monoclinic HgMg4PbSe4Te2 (space group Cm, no. 8) was studied in rSCAN, where its hole mass (harmonic mean over directions) equals 1.024 m_e.
tetragonal scheelite BiVO4 (space group I41/a) (-0.8% biaxial strain in the (001) plane) was studied in DFT (PBEsol), where its hole mass (harmonic mean over directions) equals 1.190 m_e, its energy relative to the unstrained cell equals 1.135 meV/atom and its mean in-plane stress, positive in tension equals -1.823 GPa.
Al2Se3S2 (space group Cm) was studied in DFT (r2SCAN), where its hole mass (harmonic mean over directions) equals 2.423 m_e.
CsGeO6Cl (space group P312) was studied in DFT (LDA) (remark: doubtful), where its hole mass (harmonic mean over directions) equals 4.614 m_e.